| Formula | Symmetry | Case | Theory | Remark | Vacuum work function [eV] |
|---|---|---|---|---|---|
| CuMg2Ni(110) slab | Fm-3m | 4.3 Å slab | DFT-LDA | - | 3.10 |
| CuHf6Zn5(001) slab | Immm | 13.8 Å slab | r2SCAN+SOC | - | 4.39 |
| RhNiAl2 | Fm-3m | (110) surface, 16.6 Å film | hybrid DFT (HSE06) | - | 4.92 |
| AgSeY2(001) slab | Cmcm | 4.1 Å slab | HISS | - | 3.15 |
| Au5Sn4 | I4/m | (001) surface, 6.1 Å film | DFT (PBEsol) | doubtful: the k-mesh, or the interpolation on it, may be too coarse | 4.64 |
| Ag5Pt7(100) slab | P2/m | 17.8 Å slab | DFT (PBEsol) | - | 5.33 |
| KTl | - | thin film exposing the (11-20) face, ~11 Å thick, outermost Tl replaced by Hg | DFT (r2SCAN) | doubtful: the cells may differ in a second way, such as a distortion that only some of them made, so their differences needn't come from the stated change | 2.63 |
| Ag2Pt(100) slab | P2/m | 13.8 Å slab | DFT (PBEsol) | - | 4.94 |
| Al4ScY3(110) slab | P4/mmm | 4.9 Å slab | hybrid DFT (HSE06) | - | 3.12 |
| CoIn2NiSb2 | - | thin film exposing the (11-20) face, ~9 Å thick ({110} of the parent cubic lattice) | optPBE-vdW | - | 4.61 |
| Ni2Si2Yb(100) slab | I4/mmm | 7.8 Å slab | hybrid DFT (HSE06) | - | 4.13 |
| Ag8Sc(110) slab | I4/mmm | 12.2 Å slab | BLYP | - | 3.63 |
| AlHfNTi2(110) slab | Cmcm | 6.0 Å slab | hybrid DFT (HSE06) | - | 3.53 |
| Hf6In5Sb(010) slab | Cmmm | 19.8 Å slab | DFT (r2SCAN) | - | 3.87 |
| AgPd3(0001) slab | P6_3/mmc | 6.9 Å slab | hybrid DFT (HSE06) | doubtful | 5.13 |
| Ca2SrZn2 | - | thin film exposing the (100) face, film thickness ~9 Å, plane indexed on the ordered lattice, Ba replacing the outermost Ca atoms | optB88-vdW | - | 2.62 |
| Co4Rh3(11-20) slab | R-3m | 6.5 Å slab | DFT (PBEsol) | - | 4.56 |
| C2Ta2Ti(110) slab | C2/c | 17.7 Å slab | DFT (PBEsol) | - | 3.85 |
| InPt2Sc(110) slab | P4/mmm | 21.9 Å slab | r2SCAN+SOC | - | 4.28 |
| GeNiPd5Si2(010) slab | Amm2 | 11.3 Å slab | r2SCAN+rVV10 | - | 4.78 |
| Ni3Si4(010) slab | C2/m | 7.2 Å slab | MS1 | - | 5.00 |
| Cr6Ge6Zr(10-11) slab | P6/mmm | 11.5 Å slab | DFT (r2SCAN) | - | 4.64 |
| GeMnZr | - | thin film exposing the (001) face, film thickness ~14 Å, plane indexed on the ordered lattice, Ti replacing the outermost Zr atoms | DFT (r2SCAN) | - | 4.10 |
| LaNiAl4Ge2 | R-3m | (10-10) surface, 4.7 Å film | DFT (r2SCAN) | - | 4.39 |
| barium iridium trioxide(11-20) slab | P6_3mc | 11.4 Å slab | TASK | doubtful | 3.90 |
| Cu2PdPt(110) slab | Fm-3m | 6.3 Å slab | hybrid DFT (HSE06) | - | 5.30 |
| InLa2Pd2(100) slab | P4/mbm | 3.9 Å slab | hybrid DFT (HSE06) | - | 2.57 |
| AuMg2Y(010) slab | Cmcm | 15.2 Å slab | DFT-LDA | - | 3.14 |
| GaSc2Sn3 | - | thin film exposing the (001) face, film thickness ~8 Å, plane indexed on the ordered lattice, Zn replacing the outermost Sn atoms | DFT (r2SCAN) | - | 3.15 |
| Ag5La4Sr | - | thin film exposing the (110) face, ~8 Å thick, outermost Ag replaced by Au | BEEF-vdW | - | 3.11 |
| CoLaNiP2 | - | thin film exposing the (100) face, ~8 Å thick, outermost La replaced by Gd | DFT (r2SCAN) | - | 4.18 |
| CuAl11 | C2/m | (100) surface, 14.5 Å film | DFT (PBEsol) | - | 4.07 |